## B3Si (Imma, orthorhombic), vanadium dopant on a silicon site (site 1 of 2), site fraction 1/8
N12 results
total magnetization of the cell: 1 μB
maximum local spin moment: 0.726 μB

## chromium diarsenide (CrAs2) (Pnn2, orthorhombic), neutral interstitial copper atom, 36 atoms per supercell
hybrid DFT (HSE06) results
remark: doubtful
total magnetization of the cell: 0.500 μB
maximum local spin moment: 2.866 μB